Q: What does DFT-PBEsol give for LaI2 (Fm-3m, #225)?
A: The formation energy per atom is -1.4 eV/atom.

Q: What does DFT-PBE give for Li3Si (Pm-3m, #221)?
A: The formation energy per atom is -0.1 eV/atom.

Task: estimate the RPBE result for ordered W0.5Mo0.5N (P-6m2, #187).
Answer: formation energy per atom -0.1 eV/atom

Q: What does LAK give for ordered Sc0.5In0.5N (P4/nmm, #129) (remark: doubtful: it includes the strain energy of another functional's geometry)?
A: The formation energy per atom is -1.0 eV/atom.

Task: estimate the PET-OMat-S (machine-learned potential) result for Tl2CdCl4 (I4/mmm, #139).
Answer: formation energy per atom -1.2 eV/atom

Q: What does DFT-PBEsol give for PbGaSnH (P3m1, #156)?
A: The formation energy per atom is 0.1 eV/atom.

Task: estimate the DFT-PBEsol result for 6H-SiC (P63mc, #186) (started as P63mc (form 1)).
Answer: formation energy per atom -0.3 eV/atom
When SiC (P63mc) is measured, the formation enthalpy is -65.2 kJ/mol (6H, 298 K).

Task: estimate the DFT (r2SCAN) result for NbTiN2 (P4/nmm) (remark: doubtful: it includes the strain energy of another functional's geometry).
Answer: formation energy per atom -1.5 eV/atom

Q: What does DFT (LDA) give for ScGa2YN4 (Cmmm, #65) (remark: doubtful: it includes the strain energy of another functional's geometry)?
A: The formation energy per atom is -1.1 eV/atom.

Q: What does DFT (LDA) give for CaAlSiH (P3m1, #156)?
A: The formation energy per atom is -0.5 eV/atom.

Task: estimate the DFT (r2SCAN) result for CsCl-type RhMg (Pm-3m).
Answer: formation energy per atom -0.5 eV/atom

Task: estimate the DFT-PBEsol result for ordered KMgSb0.5P0.5 (Imma, #74).
Answer: formation energy per atom -0.6 eV/atom

Task: estimate the DFT (LDA) result for RhCu (P3m1, #156).
Answer: formation energy per atom 0.1 eV/atom

Task: estimate the DFT (LDA) result for ordered In0.25Al0.75As (P-43m, #215) (remark: doubtful: it includes the strain energy of another functional's geometry).
Answer: formation energy per atom -0.4 eV/atom

Q: What does PBE+rVV10L give for SrGa2 (P6/mmm, #191)?
A: The formation energy per atom is -0.5 eV/atom.

Q: What does SevenNet-0 (machine-learned potential) give for ordered IrGe0.5Si0.5 (Fm-3m, #225)?
A: The formation energy per atom is -0.2 eV/atom.

Q: What does DFT-PBEsol give for TaWN (P3m1)?
A: The formation energy per atom is -0.5 eV/atom.

Task: estimate the DFT (LDA) result for LiMgPtSn (F-43m).
Answer: formation energy per atom -0.7 eV/atom

Task: estimate the LAK result for TiV2B6 (R-3m, #166) (remark: doubtful: it includes the strain energy of another functional's geometry).
Answer: formation energy per atom -0.9 eV/atom

Q: What does DFT (LDA) give for NiRhAl2 (P4/mmm)?
A: The formation energy per atom is -0.9 eV/atom.

Task: estimate the DFT-PBEsol result for NbRhCoAl (P4mm, #99).
Answer: formation energy per atom -0.6 eV/atom

Task: estimate the DFT-PBEsol result for Mg2TiSnO6 (R3).
Answer: formation energy per atom -2.6 eV/atom

Task: estimate the PET-OMAD-S+D3(BJ) (machine-learned potential) result for KSnSb (P63mc, #186).
Answer: formation energy per atom -0.4 eV/atom

Q: What does DFT-PBE give for Ge2Si (Fm-3m, #225)?
A: The formation energy per atom is 0.4 eV/atom.

Task: estimate the DFT (r2SCAN) result for TiB (Pnma).
Answer: formation energy per atom -0.9 eV/atom
When TiB (Pnma) is measured, the formation enthalpy is -160.2 kJ/mol (orthorhombic, 298 K).

Task: estimate the DFT (r2SCAN) result for TiWN2 (P-6m2, #187).
Answer: formation energy per atom -1.2 eV/atom

Task: estimate the DFT (r2SCAN) result for ZnS (P63/mmc, #194).
Answer: formation energy per atom -0.6 eV/atom
Experimentally, ZnS (F-43m) has a formation enthalpy of -205.98 kJ/mol (298 K, more stable of two crystalline forms).

Task: estimate the DFT-PBEsol result for LiMgPdSb (F-43m, #216).
Answer: formation energy per atom -0.6 eV/atom

Q: What does MACE-MPA-0 (machine-learned potential) give for AgScS2 (R-3m, #166)?
A: The formation energy per atom is -1.2 eV/atom.

Q: What does DFT-PBE give for In2Ni (I4/mcm, #140)?
A: The formation energy per atom is -0.1 eV/atom.

Task: estimate the DFT (r2SCAN) result for TaRuGe (P4/nmm, #129).
Answer: formation energy per atom -0.3 eV/atom

Q: What does DFT-PBEsol give for NbAlC (P4/nmm, #129)?
A: The formation energy per atom is -0.3 eV/atom.